Simulation summary

When an oxygen substitutional next to an aluminum substitutional in cubic diamond (carbon) (charge 0, spin 1/2, about Cs symmetry, nucleus: C with 4 C at 1.53 to 1.55 Å, 2.34 Å from the atom with the most spin) is calculated with PBEsol on HSE06 geometries, the carbon-13 contact hyperfine coupling is 26.3 MHz, the ¹³C anisotropic hyperfine parameter b (A∥ = a + 2b) is 3.40 MHz and the N↑ − N↓ in the atom's Voronoi cell is 0.029 electrons.
When titanium at the silicon position next to phosphorus at the carbon position in 4H-silicon carbide (4H polytype, charge 0, spin 1/2, on the quasi-cubic site of C and the quasi-cubic site of Si, about Cs symmetry, nucleus: C with 4 Si at 1.87 to 1.89 Å, 4.04 Å from the atom with the most spin, mean of 2 alike) is calculated with DFT-HSE06 (remark: not fully relaxed), the carbon-13 contact hyperfine coupling is 14.8 MHz, the ¹³C anisotropic hyperfine parameter b (A∥ = a + 2b) is 0.97 MHz, the N↑ − N↓ in the atom's Voronoi cell is 0.010 electrons, the s-projected spin magnetization within the atom's PAW sphere is 0.002 electrons and the p-projected spin magnetization within the atom's PAW sphere is 0.004 electrons.